Task: estimate the scalar-relativistic r²SCAN result for a pair of neutral V and Cu atoms in vacuum (for the lowest-energy unrestricted determinant found).
Answer: twice the total spin projection (2S_z) at 1.1 Å 4, twice the total spin projection (2S_z) at 1.2 Å 4, twice the total spin projection (2S_z) at 1.3 Å 4, twice the total spin projection (2S_z) at 1.4 Å 4, twice the total spin projection (2S_z) at 1.5 Å 4 and twice the total spin projection (2S_z) at 1.6 Å 4

Task: estimate the ωB97X-D3(BJ) result for gaseous InCl(PH3)⁺ (doublet, cation of: chloro(phosphine)indium).
Answer: In partial atomic charge (Hirshfeld) 0.68 e, Cl partial atomic charge (Hirshfeld) -0.16 e, Hirshfeld charge on PH3 0.48 e, Hirshfeld spin population ρ_spin(In) 0.68, Hirshfeld spin population ρ_spin(Cl) 0.16 and Hirshfeld ρ_spin(PH₃) 0.17